Simulation summary

interstitial C near the interface of nitrided SiO2 on the polar faces of 4H-SiC (5.6 Å into the amorphous SiO2 from interface 1, the Si face, (0001), of 4H-SiC against nitrided SiO2, bonded to 1 O + 1 Si at charge +2, bonded to 1 O + 2 Si at charge -1) was studied in HSE06 (remark: one site in one model; one charge is only metastable; includes a wider rearrangement of the stack; not converged with the cell's size; this method missed its lab check; includes rebonding), where its vertical level above valence band of 4H-SiC (charge +2 to +1) equals 2.78 eV, its relaxation energy after the vertical transition (charge +2 to +1) equals 3.19 eV and its mass-weighted displacement ΔQ between the charge states (+2/+1) equals 11.3 amu^½ Å.